Computed values

With harmonic transition-state theory on rev-vdW-DF2, we obtain for HCHO* dissociation to CH2* + O* on the CoSi(100) surface exposing both Co and Si (remark: this method missed its lab check on barriers) a log10 of the forward rate constant in s⁻¹ (200 °C) of 6.1, a log10 of the forward rate constant in s⁻¹ (300 °C) of 7.3, a log10 of the forward rate constant in s⁻¹ (400 °C) of 8.2, a log10 of the backward rate constant in s⁻¹ (300 °C, per site at unit coverages) of 3.2 and a log10 of the reaction probability per collision from the gas (300 °C) of 0.0.

With harmonic transition-state theory on rev-vdW-DF2, we obtain for the splitting of surface-bound Al(CH3) into one aluminum adatom and adsorbed CH3 on the (111) face of rhodium (remark: this method missed its lab check on barriers) a log10 of the forward rate constant in s⁻¹ (200 °C) of 1.8, a log10 of the forward rate constant in s⁻¹ (300 °C) of 3.5, a log10 of the forward rate constant in s⁻¹ (400 °C) of 4.7 and a log10 of the backward rate constant in s⁻¹ (300 °C, per site at unit coverages) of 9.2.

Calculations on the reaction Cu(hfac)2* → Cu(CF3C(O)CC(CF3)O)(hfac)* + H* on Al-terminated θ-CuAl2(001) precovered with 0.5 hfac per nm² (1.83 nm² cell, hfac: hexafluoroacetylacetonate) with harmonic transition-state theory on rev-vdW-DF2 (remark: this method missed its lab check on clean surfaces' barriers; an adsorbed state may be short-lived; it may split as it lands; the surface itself rearranges; may be too fast, as any rise to the separated fragments isn't counted) yield a log10 of the forward rate constant in s⁻¹ (200 °C) of -10.9, a log10 of the forward rate constant in s⁻¹ (300 °C) of -6.6 and a log10 of the forward rate constant in s⁻¹ (400 °C) of -3.6.

Calculations on the reaction MoH2Cp2* → MoHCp2* + H* on Mo(321) with harmonic transition-state theory on rev-vdW-DF2 (remark: this method missed its lab check on barriers; the barrier may be too low, as DFT didn't follow the whole path; it probably has a faster way to split) yield a log10 of the forward rate constant in s⁻¹ (200 °C) of 12.9, a log10 of the forward rate constant in s⁻¹ (300 °C) of 12.9, a log10 of the forward rate constant in s⁻¹ (400 °C) of 12.9, a log10 of the backward rate constant in s⁻¹ (300 °C, per site at unit coverages) of 2.7 and a log10 of the reaction probability per collision from the gas (300 °C) of 0.0.

With harmonic transition-state theory on RPBE//rev-vdW-DF2, we obtain for the dissociation step *CH3OH → *CH3 + *OH on the (110) facet of IrAl terminated by both Al and Ir a log10 of the forward rate constant in s⁻¹ (200 °C) of -3.5, a log10 of the forward rate constant in s⁻¹ (300 °C) of -0.4, a log10 of the forward rate constant in s⁻¹ (400 °C) of 1.7, a log10 of the backward rate constant in s⁻¹ (300 °C, per site at unit coverages) of -4.1 and a log10 of the reaction probability per collision from the gas (300 °C) of -14.9.

With harmonic transition-state theory on RPBE//rev-vdW-DF2, we obtain for the reaction of adsorbed AlH3Cl with adsorbed WO2Cl to form adsorbed WHO2Cl and AlH2Cl on W(110) a log10 of the forward rate constant in s⁻¹ (200 °C, per site at unit coverages) of 7.5, a log10 of the forward rate constant in s⁻¹ (300 °C, per site at unit coverages) of 8.3, a log10 of the forward rate constant in s⁻¹ (400 °C, per site at unit coverages) of 8.9 and a log10 of the backward rate constant in s⁻¹ (300 °C, per site at unit coverages) of 11.4.

Calculations on the dissociation of adsorbed CF4 into adsorbed CF3 and F on Cu(111) with harmonic transition-state theory on RPBE//rev-vdW-DF2 yield a log10 of the forward rate constant in s⁻¹ (200 °C) of -6.9, a log10 of the forward rate constant in s⁻¹ (300 °C) of -3.3, a log10 of the forward rate constant in s⁻¹ (400 °C) of -0.7, a log10 of the backward rate constant in s⁻¹ (300 °C, per site at unit coverages) of 2.9 and a log10 of the reaction probability per collision from the gas (300 °C) of -18.8.

With harmonic transition-state theory on rev-vdW-DF2, we obtain for CH3CH2CH2* dissociation to CH3CHCH2* + H* on the NiSi(111) surface exposing both Ni and Si (remark: this method missed its lab check on barriers; the barrier may be too low, as DFT didn't follow the whole path) a log10 of the forward rate constant in s⁻¹ (200 °C) of -0.8, a log10 of the forward rate constant in s⁻¹ (300 °C) of 1.6, a log10 of the forward rate constant in s⁻¹ (400 °C) of 3.3 and a log10 of the backward rate constant in s⁻¹ (300 °C, per site at unit coverages) of 0.1.

With harmonic transition-state theory on RPBE//rev-vdW-DF2, we obtain for the dissociation of adsorbed CH2NH into adsorbed CH2N and H on Ir(111) a log10 of the forward rate constant in s⁻¹ (200 °C) of 1.1, a log10 of the forward rate constant in s⁻¹ (300 °C) of 3.3, a log10 of the forward rate constant in s⁻¹ (400 °C) of 4.9, a log10 of the backward rate constant in s⁻¹ (300 °C, per site at unit coverages) of 2.2 and a log10 of the reaction probability per collision from the gas (300 °C) of -6.8.

Calculations on AlBr2* dissociation to AlBr* + Br* on the Al3Sc(111) surface exposing both Al and Sc with harmonic transition-state theory on r2SCAN+rVV10//rev-vdW-DF2 (remark: the same calculation in rev-vdW-DF2 missed its lab check on barriers) yield a log10 of the forward rate constant in s⁻¹ (200 °C) of 11.3, a log10 of the forward rate constant in s⁻¹ (300 °C) of 11.6, a log10 of the forward rate constant in s⁻¹ (400 °C) of 11.7 and a log10 of the backward rate constant in s⁻¹ (300 °C, per site at unit coverages) of 9.5.

Calculations on the reaction SiCl3OC(CH3)(CHC(CH3)(O))* → acac* + SiCl3* on Si-terminated CoSi2(111) (acac: acetylacetonate) with harmonic transition-state theory on optB88-vdW//rev-vdW-DF2 (remark: the same calculation in rev-vdW-DF2 missed its lab check on barriers; a lower, chelated state may have been missed; DFT didn't follow the whole path) yield a log10 of the forward rate constant in s⁻¹ (200 °C) of -1.7, a log10 of the forward rate constant in s⁻¹ (300 °C) of 0.8 and a log10 of the forward rate constant in s⁻¹ (400 °C) of 2.5.

With harmonic transition-state theory on r2SCAN+rVV10//rev-vdW-DF2, we obtain for the reaction CCHCHCHC* → CHCHCHC* + C* on Si-terminated hexagonal MoSi2(10-11) (remark: the same calculation in rev-vdW-DF2 missed its lab check on barriers; the saddle has no imaginary mode on a rigid slab; the surface itself rearranges; the barrier may be too low, as DFT didn't follow the whole path) a log10 of the forward rate constant in s⁻¹ (200 °C) of -5.0, a log10 of the forward rate constant in s⁻¹ (300 °C) of -2.0, a log10 of the forward rate constant in s⁻¹ (400 °C) of 0.2 and a log10 of the backward rate constant in s⁻¹ (300 °C, per site at unit coverages) of -1.6.

With harmonic transition-state theory on RPBE//rev-vdW-DF2, we obtain for cleavage of NH2* into NH* and H* on Ru(0001) with 5.9 NH per nm² preadsorbed (supercell area of 1.02 nm²) (remark: the layer rearranges into a lower form than its reference; counts from the reactant's rearranged layer) a log10 of the forward rate constant in s⁻¹ (200 °C) of 3.8, a log10 of the forward rate constant in s⁻¹ (300 °C) of 5.4 and a log10 of the forward rate constant in s⁻¹ (400 °C) of 6.6.

Calculations on splitting of cyclo[CH(SiI2)CHCHCHCH]* into cyclopentadienyl* and SiI2* on CsCl-type RuSi(110) with mixed Ru/Si termination with harmonic transition-state theory on RPBE//rev-vdW-DF2 yield a log10 of the forward rate constant in s⁻¹ (200 °C) of 6.0, a log10 of the forward rate constant in s⁻¹ (300 °C) of 7.5, a log10 of the forward rate constant in s⁻¹ (400 °C) of 8.5 and a log10 of the backward rate constant in s⁻¹ (300 °C, per site at unit coverages) of 11.8.

With harmonic transition-state theory on optB88-vdW//rev-vdW-DF2, we obtain for I atom transfer from adsorbed SiBr2I2 to the Si-terminated C54-TiSi2(111) surface, leaving SiBr2I* (remark: the same calculation in rev-vdW-DF2 missed its lab check on barriers) a log10 of the forward rate constant in s⁻¹ (200 °C) of 11.8, a log10 of the forward rate constant in s⁻¹ (300 °C) of 12.0, a log10 of the forward rate constant in s⁻¹ (400 °C) of 12.2, a log10 of the backward rate constant in s⁻¹ (300 °C, per site at unit coverages) of 1.3 and a log10 of the reaction probability per collision from the gas (300 °C) of -0.1.

With harmonic transition-state theory on r2SCAN+rVV10//rev-vdW-DF2, we obtain for the reaction CH3NCH* → CH3N* + CH* on N/Ti-terminated TiN(100) (remark: the same calculation in rev-vdW-DF2 missed its lab check on barriers) a log10 of the forward rate constant in s⁻¹ (200 °C) of -4.5, a log10 of the forward rate constant in s⁻¹ (300 °C) of -1.5, a log10 of the forward rate constant in s⁻¹ (400 °C) of 0.7 and a log10 of the backward rate constant in s⁻¹ (300 °C, per site at unit coverages) of 6.5.

Calculations on the dissociation step *AlH2(CH3) → *AlH2 + *CH3 on the (110) facet of CoAl terminated by both Al and Co with harmonic transition-state theory on RPBE//rev-vdW-DF2 (remark: no saddle, as the path falls straight to the products) yield a log10 of the forward rate constant in s⁻¹ (200 °C) of -2.9, a log10 of the forward rate constant in s⁻¹ (300 °C) of -0.4, a log10 of the forward rate constant in s⁻¹ (400 °C) of 1.3, a log10 of the backward rate constant in s⁻¹ (300 °C, per site at unit coverages) of 8.5 and a log10 of the reaction probability per collision from the gas (300 °C) of 0.0.

Calculations on the reaction CH3N(CH3)CHC(CH3)O* → CH3N(CH)CH3* + CH3CO* on Ni-terminated δ-Ni2Si(100) (axes b < a < c) with harmonic transition-state theory on optB88-vdW//rev-vdW-DF2 (remark: the same calculation in rev-vdW-DF2 missed its lab check on barriers) yield a log10 of the forward rate constant in s⁻¹ (200 °C) of 1.0, a log10 of the forward rate constant in s⁻¹ (300 °C) of 3.4, a log10 of the forward rate constant in s⁻¹ (400 °C) of 5.2 and a log10 of the backward rate constant in s⁻¹ (300 °C, per site at unit coverages) of 4.9.

Calculations on SiBr2N(CH3)2(a) → SiBrN(CH3)2(a) + Br(a) on the Si-terminated (112) face of the tetragonal polymorph of WSi2 with harmonic transition-state theory on optB88-vdW//rev-vdW-DF2 (remark: the same calculation in rev-vdW-DF2 missed its lab check on barriers) yield a log10 of the forward rate constant in s⁻¹ (200 °C) of 11.3, a log10 of the forward rate constant in s⁻¹ (300 °C) of 11.5, a log10 of the forward rate constant in s⁻¹ (400 °C) of 11.7 and a log10 of the backward rate constant in s⁻¹ (300 °C, per site at unit coverages) of 9.4.

Calculations on Mo–Cl bond cleavage in adsorbed MoCl, leaving Mo* and Cl*, on Mo3Si(110) with Si termination with harmonic transition-state theory on rev-vdW-DF2 (remark: this method missed its lab check on barriers) yield a log10 of the forward rate constant in s⁻¹ (200 °C) of 1.8, a log10 of the forward rate constant in s⁻¹ (300 °C) of 3.6, a log10 of the forward rate constant in s⁻¹ (400 °C) of 4.9 and a log10 of the backward rate constant in s⁻¹ (300 °C, per site at unit coverages) of 12.0.

With harmonic transition-state theory on optB88-vdW//rev-vdW-DF2, we obtain for the reaction 2 NH2* → NH3* + NH* on Mo/N-terminated β-Mo2N(001) (remark: the same calculation in rev-vdW-DF2 missed its lab check on barriers; the barrier may be too low, as DFT didn't follow the whole path) a log10 of the forward rate constant in s⁻¹ (200 °C, per site at unit coverages) of 6.6, a log10 of the forward rate constant in s⁻¹ (300 °C, per site at unit coverages) of 7.8 and a log10 of the forward rate constant in s⁻¹ (400 °C, per site at unit coverages) of 8.5.

With harmonic transition-state theory on optB88-vdW//rev-vdW-DF2, we obtain for the reaction CNH* → NH* + C* on N-terminated ε-TaN(10-11) (remark: the same calculation in rev-vdW-DF2 missed its lab check on barriers) a log10 of the forward rate constant in s⁻¹ (200 °C) of -1.0, a log10 of the forward rate constant in s⁻¹ (300 °C) of 1.5, a log10 of the forward rate constant in s⁻¹ (400 °C) of 3.3 and a log10 of the backward rate constant in s⁻¹ (300 °C, per site at unit coverages) of -4.5.

Calculations on the reaction acac* + O* → CH3C(O)CHC(CH2)O* + OH* on Co(0001) (acac: acetylacetonate) with harmonic transition-state theory on RPBE//rev-vdW-DF2 (remark: the barrier may be too low, as DFT didn't follow the whole path) yield a log10 of the forward rate constant in s⁻¹ (200 °C, per site at unit coverages) of 2.6, a log10 of the forward rate constant in s⁻¹ (300 °C, per site at unit coverages) of 4.5, a log10 of the forward rate constant in s⁻¹ (400 °C, per site at unit coverages) of 5.8 and a log10 of the backward rate constant in s⁻¹ (300 °C, per site at unit coverages) of 7.5.